Computed values

HSE06 on r2SCAN geometries predicts that an O atom (bonded to 1 In and 2 Ga; 3.14 Å from the defect) at an O vacancy holding one H (charge -1; as H on metal; the missing O was bonded to 2 In and 2 Zn; nearest metals In at 2.0 Å, Zn at 2.0 Å, In at 2.5 Å, Zn at 2.8 Å and Ga at 3.6 Å) in glassy InGaZnO4 (remark: such values missed their lab check; a learned potential made the glass; it may ionize in a larger cell; metals trap two of the electrons, and in HSE06 such forms are almost never as stable as charge +1) has a NQCC C_Q for ¹⁷O of 4.68 MHz.